compound & space group & case & method & remark & result \\
\hline
ZnInGaO4 & R3m & substitutional As impurity at the O site, ordered configuration, O site (1 Ga, 3 Zn neighbors), charge state q = 0, 1 unpaired e⁻, n_def = 1 × 10²⁰ cm⁻³ & PBEsol (partly with r2SCAN force constants) + T-matrix and Boltzmann transport & the same calculation in r2SCAN missed its lab check; leaves out scattering by the defect's spin or reorientation; the real, disordered material conducts heat much less well & mean phonon-defect scattering rate from the force-constant change alone (0.5 THz) 0.22 ns⁻¹; mean phonon-defect scattering rate from the force-constant change alone (1 THz) 5.7 ns⁻¹; mean phonon-defect scattering rate from the force-constant change alone (1.5 THz) 74 ns⁻¹; mean phonon-defect scattering rate from the force-constant change alone (2 THz) 180 ns⁻¹; mean phonon-defect scattering rate from the force-constant change alone (3 THz) 95 ns⁻¹; mean phonon-defect scattering rate from the force-constant change alone (4 THz) 73 ns⁻¹ \\
4H-SiC & - & Co interstitial, 4H, Q = +1, 2 unpaired e⁻, carrier–phonon scattering omitted, 1e20 cm⁻³ defects & r2SCAN + T-matrix and Boltzmann transport & this method missed its lab check on dopants that give free carriers; the defect's scattering is probably a little low; leaves out scattering by the defect's spin or reorientation & mean phonon-defect scattering rate from the force-constant change alone (2 THz) 0.022 ns⁻¹; mean phonon-defect scattering rate from the force-constant change alone (3 THz) 0.12 ns⁻¹; mean phonon-defect scattering rate from the force-constant change alone (4 THz) 0.42 ns⁻¹; mean phonon-defect scattering rate from the force-constant change alone (6 THz) 3.2 ns⁻¹; mean phonon-defect scattering rate from the force-constant change alone (8 THz) 35 ns⁻¹; mean phonon-defect scattering rate from the force-constant change alone (12 THz) 84 ns⁻¹ \\